crystal  symmetry  case  functional  remark  result
GaAs  F-43m  Ge on Ga's site at the Ga core of the perfect 60° dislocation, Burgers vector 1/2⟨110⟩, line along ⟨110⟩, glide plane (111), core structure: glide set, with a 5/7 ring and a single period, one defect per 16.0 Å of line  r²SCAN  this method missed its lab check in Si; includes the potential of a charged line, which depends on the cell  binding energy to the dislocation (positive = attractive) for a mid-gap Fermi level, charge state -1 at the core and +1 in the bulk 0.70 eV; segregation energy to the dislocation for charge state +1, sign chosen so that positive means attraction 0.28 eV
Si  Fd-3m  perfect 60° dislocation with an interstitial Mn at its core,, Burgers vector 1/2⟨110⟩, line along ⟨110⟩, glide plane (111), core structure: glide set, with a 5/7 ring and its core atoms paired along the line, one defect per 15.4 Å of line  HSE06 on r2SCAN geometries  the same calculation in r2SCAN missed its lab check  segregation energy to the dislocation for charge state +1, sign chosen so that positive means attraction 0.76 eV
SiC  F-43m  Sc on Si's site at the C core of the 90° Shockley partial, Burgers vector 1/6⟨112⟩, line along ⟨110⟩, glide plane (111), core structure: glide set, with the double-period reconstruction, one defect per 12.3 Å of line  r²SCAN  this method missed its lab check in Si  segregation energy to the dislocation with E_F at VBM + 0.52 eV, sign chosen so that positive means attraction 1.83 eV; segregation energy to the dislocation with E_F at VBM + 1.72 eV, sign chosen so that positive means attraction 1.44 eV